Computed values

tetragonal Be$_{2}$LiGaSe$_{4}$ (I$\bar{4}$2m, no. 121) / MACE-MPA-0+D3(BJ) (machine-learned potential) / C44: 39.69 GPa / Poisson's ratio from the Hill-averaged bulk and shear moduli: 0.291 / longitudinal sound velocity v$_{l}$ (polycrystalline): 4.910 km/s / polycrystalline transverse sound velocity: 2.666 km/s / Debye temperature Θ$_{D}$ from the average sound velocity: 328.9 K